First-principles data

compound & space group & functional & shear modulus (Hill average) [GPa] & Young's modulus (Hill average) [GPa] \\
\hline
Ti$_{3}$TaSi$_{4}$ & Pmmm, No. 47 & PET-OMAD-S (machine-learned potential) & 49.56 & 133.1 \\